DFT results

InGaAl3As3Sb2 in C222, No. 21 / DFT-r2SCAN / mean electron mass 0.09 electron masses